DFT results

crystal; symmetry; theory; formation energy referenced to the I4/mmm phases of Rb2RuCl4Br2 and Cs2RuCl4Br2 [meV atom⁻¹]; isotropic Poisson ratio (VRH); longitudinal sound velocity vl (polycrystalline) [km/s]; vt (polycrystal) [km/s]; Debye temperature from elastic wave velocities [K]
tetragonal Br2Cl4CsRbRu; I-4m2, tetragonal; GGA-PBEsol; 1.972; 0.281; 2.327; 1.285; 138.8